Crystal & Space group & Method & Result \\
\hline
HfOBr₂ & Immm, #71 & r²SCAN+rVV10 & highest vibration at Γ, without the longitudinal shift 474 cm⁻¹ \\
Li₂CuSiP & Amm2, #38 & r²SCAN & highest vibration at Γ, without the longitudinal shift 538 cm⁻¹; lowest optical vibration 61 cm⁻¹; root-mean-square frequency of the vibrations 274 cm⁻¹ \\
cesium hexafluorovanadate(V) (CsVF₆) & R3̄, #148 & r²SCAN & highest vibration at Γ, without the longitudinal shift 666 cm⁻¹; strongest Raman line between 120 and 400 cm⁻¹ 326 cm⁻¹; scattering efficiency of the strongest Raman line between 120 and 400 cm⁻¹ 51.6 10⁻⁹ per cm and steradian; scattering efficiency of all the Raman lines between 120 and 400 cm⁻¹, longitudinal ones aside 82.0 10⁻⁹ per cm and steradian; share of the strongest Raman line between 120 and 400 cm⁻¹ in the spectrum's area 21 % \\
Lu₇Y₂Pd₆Cu & P4/mmm, #123 & r²SCAN & highest vibration at Γ, without the longitudinal shift 140 cm⁻¹; lowest optical vibration 20 cm⁻¹; frequency of Y in step with its own copies 96 cm⁻¹ \\
CsBiSbF₇ & P1, #1 & r²SCAN & highest vibration at Γ, without the longitudinal shift 516 cm⁻¹; strongest Raman line between 120 and 400 cm⁻¹ 234 cm⁻¹; scattering efficiency of the strongest Raman line between 120 and 400 cm⁻¹ 44.6 10⁻⁹ per cm and steradian; scattering efficiency of all the Raman lines between 120 and 400 cm⁻¹, longitudinal ones aside 176.0 10⁻⁹ per cm and steradian; share of the strongest Raman line between 120 and 400 cm⁻¹ in the spectrum's area 13 % \\
CsPO₂S & P1̄, #2 & r²SCAN+rVV10 & highest vibration at Γ, without the longitudinal shift 1217 cm⁻¹; scattering efficiency of the strongest Raman line between 120 and 400 cm⁻¹ 24.5 10⁻⁹ per cm and steradian; scattering efficiency of all the Raman lines between 120 and 400 cm⁻¹, longitudinal ones aside 156.9 10⁻⁹ per cm and steradian; share of the strongest Raman line between 120 and 400 cm⁻¹ in the spectrum's area 6 % \\
Pb2SnO4 & P42/mbc & r²SCAN & highest vibration at Γ, without the longitudinal shift 615 cm⁻¹; strongest Raman line between 120 and 400 cm⁻¹ 129 cm⁻¹; scattering efficiency of the strongest Raman line between 120 and 400 cm⁻¹ 646.0 10⁻⁹ per cm and steradian; scattering efficiency of all the Raman lines between 120 and 400 cm⁻¹, longitudinal ones aside 967.0 10⁻⁹ per cm and steradian; share of the strongest Raman line between 120 and 400 cm⁻¹ in the spectrum's area 49 % \\
NiSi4 & R-3m & r²SCAN & highest vibration at Γ, without the longitudinal shift 502 cm⁻¹; lowest optical vibration 43 cm⁻¹; root-mean-square frequency of the vibrations 297 cm⁻¹ \\
CsGaSe₂-mC16 & - & r²SCAN+rVV10 & highest vibration at Γ, without the longitudinal shift 290 cm⁻¹; strongest Raman line between 120 and 400 cm⁻¹ 206 cm⁻¹; scattering efficiency of the strongest Raman line between 120 and 400 cm⁻¹ 696.7 10⁻⁹ per cm and steradian; scattering efficiency of all the Raman lines between 120 and 400 cm⁻¹, longitudinal ones aside 990.3 10⁻⁹ per cm and steradian; share of the strongest Raman line between 120 and 400 cm⁻¹ in the spectrum's area 43 % \\
Li3Sr3H7F2 & P4/mmm & r²SCAN & highest vibration at Γ, without the longitudinal shift 1204 cm⁻¹; frequency of the strongest infrared line 626 cm⁻¹; share of the strongest infrared line in the strength of all 46 %; strength of the strongest infrared line 9773 km/mol per formula unit; strength per volume of all the infrared lines 127.68 km/mol per Å³ \\
CaAg₂As₂ & I4/mmm, #139 & r²SCAN & highest vibration at Γ, without the longitudinal shift 213 cm⁻¹; lowest optical vibration 37 cm⁻¹; frequency of Ca in step with its own copies 113 cm⁻¹ \\
zinc aluminum sulfide (ZnAl₂S₄) & I4̄, #82 & r²SCAN & highest vibration at Γ, without the longitudinal shift 449 cm⁻¹; strongest Raman line between 120 and 400 cm⁻¹ 229 cm⁻¹; scattering efficiency of the strongest Raman line between 120 and 400 cm⁻¹ 550.2 10⁻⁹ per cm and steradian; scattering efficiency of all the Raman lines between 120 and 400 cm⁻¹, longitudinal ones aside 733.6 10⁻⁹ per cm and steradian; share of the strongest Raman line between 120 and 400 cm⁻¹ in the spectrum's area 74 % \\
Cs₂AgGaF₆ & R3̄m, #166 & r²SCAN+rVV10 & highest vibration at Γ, without the longitudinal shift 564 cm⁻¹; frequency of the strongest Raman line 564 cm⁻¹; scattering efficiency of the strongest Raman line above 50 cm⁻¹ 19.9 10⁻⁹ per cm and steradian; scattering efficiency of all the Raman lines above 50 cm⁻¹, longitudinal ones aside 44.1 10⁻⁹ per cm and steradian; share of the strongest Raman line in the spectrum's area 45 % \\
AcVO₄ & I4₁/amd, #141 & r²SCAN & highest vibration at Γ, without the longitudinal shift 873 cm⁻¹; strongest Raman line between 700 and 1400 cm⁻¹ 873 cm⁻¹; scattering efficiency of the strongest Raman line between 700 and 1400 cm⁻¹ 269.5 10⁻⁹ per cm and steradian; scattering efficiency of all the Raman lines between 700 and 1400 cm⁻¹, longitudinal ones aside 406.3 10⁻⁹ per cm and steradian; share of the strongest Raman line between 700 and 1400 cm⁻¹ in the spectrum's area 32 % \\
scheelite-type NaLaMo₂O₈ & I4̄, #82 & r²SCAN & highest vibration at Γ, without the longitudinal shift 904 cm⁻¹; strongest Raman line between 120 and 400 cm⁻¹ 318 cm⁻¹; scattering efficiency of the strongest Raman line between 120 and 400 cm⁻¹ 187.0 10⁻⁹ per cm and steradian; scattering efficiency of all the Raman lines between 120 and 400 cm⁻¹, longitudinal ones aside 609.5 10⁻⁹ per cm and steradian; share of the strongest Raman line between 120 and 400 cm⁻¹ in the spectrum's area 14 % \\
Mg2NiH4 & I-42m & r²SCAN & highest vibration at Γ, without the longitudinal shift 1746 cm⁻¹; lowest optical vibration 158 cm⁻¹; frequency of H in step with its own copies 1195 cm⁻¹ \\